The (0001) surface of Ba3ZnTa2O9 in P-3m1 (ending in half a plane of Zn over Ba) was studied in r²SCAN, where its outward displacement of the outermost Zn atoms relative to the slab centre equals -0.66 Å.